DFT (PBEsol) gives TiCoRhSi (Cmmm) (2 + 2 superlattice) a mean distance from Co to its 12 nearest neighbours of 2.577 Å.
DFT (PBEsol) gives CoNiPt2 (Pmmm) (3 + 3 superlattice) a mean distance from Co to its 12 nearest neighbours of 2.631 Å.